First-principles data

formula; space group; case; method; result
VOCl; Pmmn; two-dimensional (2D) nanosheet, number of layers: 2; PBE+D3(BJ); average nearest-neighbor distance 2.081 angstrom
InAlS3; Cm; two-dimensional (2D) nanosheet, number of layers: 2; PBE+D3(BJ); "average nearest-neighbor distance 2.396 angstrom; z_max − z_min of the atomic positions 14.85 angstrom; mean layer spacing 8.946 angstrom"
MgTiN2; Pnma; (001)-oriented surface, 7.1 Å slab; DFT-PBE; "average nearest-neighbor distance 1.950 angstrom; separation of the film's two opposite outermost atomic planes 5.480 angstrom; minimum atomic pair distance r_min 1.812 angstrom"
NbSn2; Fddd; (010)-oriented surface, 4.9 Å slab; DFT-PBEsol; "average nearest-neighbor distance 2.744 angstrom; separation of the film's two opposite outermost atomic planes 3.207 angstrom; minimum atomic pair distance r_min 2.538 angstrom"
Ga3PAs2; Imm2; (010)-oriented surface, 17.8 Å slab; DFT-r2SCAN; "average nearest-neighbor distance 2.387 angstrom; separation of the film's two opposite outermost atomic planes 16.29 angstrom; minimum atomic pair distance r_min 2.330 angstrom"
Ga2AsI; Cm; sheet, 1 layer; r²SCAN+D3(BJ); "average nearest-neighbor distance 2.528 angstrom; z_max − z_min of the atomic positions 5.807 angstrom; length of lattice vector a 3.977 angstrom; lattice constant b 22.98 angstrom"
chalcopyrite CuGaSe2; I-42d; (110) surface, 5.9 Å film; DFT (LDA); "average nearest-neighbor distance 2.337 angstrom; separation of the film's two opposite outermost atomic planes 4.487 angstrom; minimum atomic pair distance r_min 2.303 angstrom"
vacancy-ordered double perovskite Cs2TeCl6; Fm-3m; (111) surface, 6.0 Å film; DFT-PBEsol; "average nearest-neighbor distance 2.766 angstrom; separation of the film's two opposite outermost atomic planes 2.907 angstrom; minimum atomic pair distance r_min 2.549 angstrom"